tetragonal Zr$_{2}$TiO$_{6}$ (zirconium titanium oxide) (P4$_{2}$/mnm), (100) face, t$_{film}$ = 9.5 Å by r2SCAN → surface energy per unit area 1.14 J m⁻²
rhombohedral Sr-Ni-Al compound SrNiAl$_{2}$(11-20) (R3m), t$_{film}$ = 8.4 Å by PBEsol → surface energy per unit area 1.09 J m⁻²
orthorhombic V-Cr compound VCr(010) (Cmmm), t$_{film}$ = 10.4 Å by r²SCAN+rVV10 (remark: doubtful: it includes the strain energy of another functional's geometry) → surface energy per unit area 3.27 J m⁻²
hexagonal ruthenium monoboride(10-10) (P6$_{3}$/mmc), t$_{film}$ = 4.9 Å by SevenNet-l3i5 (machine-learned potential) → surface energy per unit area 2.07 J m⁻²